First-principles data

At the optB88-vdW level, a neutral Ir-on-Sc antisite in Sc2IrBiO8 (space group Cmmm) (24-atom cell) (remark: not the ground state) shows a total spin magnetic moment of the cell of 0.061 μ_B and a largest on-site spin moment of 0.047 μ_B. At the r2SCAN level, a neutral In vacancy defect (4-fold site) in In2Ga4N5As (space group P3) (36-atom cell) shows a total spin magnetic moment of the cell of 3 μ_B and a largest on-site spin moment of 0.606 μ_B. According to r2SCAN, a neutral Cu vacancy in Cs2RbK2CuSb2 (space group R-3m) (32-atom cell) has a total spin magnetic moment of the cell of 0.998 μ_B and a largest on-site spin moment of 0.152 μ_B. At the optB88-vdW level, Cd on the Na site in NaHF2 (space group R-3m) (1 in 8) (remark: doubtful) shows a total spin magnetic moment of the cell of 0.125 μ_B and a largest on-site spin moment of 0.072 μ_B. According to r2SCAN+D3(BJ), Ge on the Bi site in SrBi2O4 (space group R-3m) (1 in 8) (remark: doubtful: the moment doesn't fit the electron count, so bands are partly filled on this k-mesh) has a total spin magnetic moment of the cell of 0.556 μ_B and a largest on-site spin moment of 0.060 μ_B. At the HSE06 level, Al on the Fe site in Yb2FeS4 (space group I4_1/amd) (1 in 4) (remark: 4f moments left out) shows a total spin magnetic moment of the cell of 11.74 μ_B and a largest on-site spin moment of 3.469 μ_B. According to PBEsol, Fe on the Cu site in delafossite CuAlO2 (space group R-3m) (14.3% Fe) has a total spin magnetic moment of the cell of 3 μ_B and a largest on-site spin moment of 2.657 μ_B. At the r2SCAN level, Ge substituting for Al in RbAlC2O6 (space group R-3) (1 in 4) shows a total spin magnetic moment of the cell of 1 μ_B and a largest on-site spin moment of 0.288 μ_B. At the LDA+U level, Sb on the S site (site 1 of 3) in Zn2SSe (space group Pm) (1 in 6) (remark: doubtful) shows a total spin magnetic moment of the cell of 0.331 μ_B and a largest on-site spin moment of 0.080 μ_B. At the PBEsol level, a neutral Rb vacancy defect (site 1 of 2) in Rb2KTlBr4 (space group P2/m) (32-atom cell) shows a total spin magnetic moment of the cell of 1 μ_B and a largest on-site spin moment of 0.119 μ_B. At the SOGGA level, Ti substituting for Mn in ZrMnIr (space group C2/m) (1 in 12) (remark: doubtful) shows a total spin magnetic moment of the cell of 1.605 μ_B. According to LDA, K on the Sr site in brownmillerite Sr2In2O5 (25% K) (remark: doubtful) has a total spin magnetic moment of the cell of 0.484 μ_B and a largest on-site spin moment of 0.121 μ_B. According to r2SCAN, a neutral Cl self-interstitial in MnCl4 (space group C2/c) (30-atom cell) has a total spin magnetic moment of the cell of 19 μ_B and a largest on-site spin moment of 3.637 μ_B. According to vdW-DF-C09, a neutral Mn vacancy defect (4-fold site) in Cr3Mn3O8 (space group C2/m) (28-atom cell) (remark: not the ground state) has a total spin magnetic moment of the cell of 38.92 μ_B and a largest on-site spin moment of 4.471 μ_B. According to HSE06, Hg on the Al site in CoAlF6 (space group R-3) (1 in 4) has a total spin magnetic moment of the cell of 15 μ_B and a largest on-site spin moment of 3.355 μ_B. According to LDA, As on the Te site (site 1 of 2) in Cd5Se3Te2 (space group Cm) (1 in 6) (remark: doubtful) has a total spin magnetic moment of the cell of 0.006 μ_B and a largest on-site spin moment of 0.001 μ_B. According to PBEsol, a neutral Ni-on-Cu antisite in Ni3CuO (space group Pm-3m) (40-atom cell) (remark: doubtful) has a total spin magnetic moment of the cell of 2.245 μ_B. At the HSE06 level, Al on the Zn site (site 1 of 2) in MgBeZn2Te4 (space group P3m1) (1 in 8) (remark: doubtful) shows a total spin magnetic moment of the cell of 0.000 μ_B and a largest on-site spin moment of 0.000 μ_B. At the HSE06 level, Co on the Fe site (8-fold site) in Fe5Ge3 (space group P6_3/mcm) (1 in 20) (remark: doubtful: the cells may differ in a second way, such as a distortion that only some of them made, so their differences needn't come from the stated change) shows a total spin magnetic moment of the cell of 54.29 μ_B. According to r2SCAN+rVV10, Ta on the Ge site in spinel Ni2GeO4 (1 in 4) has a total spin magnetic moment of the cell of 15.04 μ_B and a largest on-site spin moment of 1.628 μ_B. At the PBEsol level, a neutral O vacancy (site 1 of 5) in Ni2VPO7 (space group Cm) (33-atom cell) shows a total spin magnetic moment of the cell of 10 μ_B and a largest on-site spin moment of 1.493 μ_B. At the MN15-L level, a neutral H interstitial in Rb4KI5 (space group Immm) (30-atom cell) shows a total spin magnetic moment of the cell of 1 μ_B. According to r2SCAN+rVV10, a neutral Cr vacancy defect in KGaCr2O8 (space group C2/m) (36-atom cell) has a total spin magnetic moment of the cell of 2 μ_B and a largest on-site spin moment of 0.845 μ_B. According to HSEsol, a neutral Zn-on-Co antisite in CoZnO2 (space group Pc) (32-atom cell) has a total spin magnetic moment of the cell of 3 μ_B and a largest on-site spin moment of 2.452 μ_B.